In4Ga2PSb5 in P3m1 was studied in PET-OMat-S (machine-learned potential), where its volume equals 32.7 Å³ per atom.
A sheet of HfTiSe4 in C2/m (1 layer) was studied in PBEsol, where its work function equals 5.28 eV.
Within PBEsol, orthorhombic Sc2InAlN4 in Pmmm (remark: doubtful: it includes the strain energy of another functional's geometry) is found to have an energy of mixing from Sc3AlN4 and In3AlN4 in the Pmmm structure of 19.49 meV/atom.
A Pb atom occupying an Al lattice site (Pb_Al) (next to 10 Al and 2 Mo) in monoclinic MoAl5 in C2/c (on 1 of 30 sublattice sites) was studied in PBE, where its density of states within about 0.4 eV of the Fermi level equals 0.296 states/eV per atom.